First-principles data

Rb3KBr4 (Pm-3m) by PBE → mixing enthalpy with respect to Fm-3m KBr and Fm-3m RbBr 5.213 meV/atom